Calculated properties

Crystal  System  Method  Remark  C_Q (e²qQ/h) of ²H [MHz]  η (EFG)
amorphous InGaZnO4 (a-InGaZnO4)  H atom (neighbours Ga at 1.67 Å (which has 4 O), In at 2.03 Å (5 O); nearest O at 2.49 and 2.50 Å) at an O vacancy holding two H (charge 0; as two H on metals; the missing O was bonded to 2 In, 1 Ga and 1 Zn; nearest metals Ga at 2.1 Å, In at 2.2 Å, Zn at 2.3 Å, In at 2.5 Å and Zn at 3.2 Å)  r2SCAN  such values missed their lab check, which had only other elements; a learned potential made the glass  0.049  0.61